First-principles data

1. Zr2Ti2Hg (#65): SOGGA volume 19.3 A^3/atom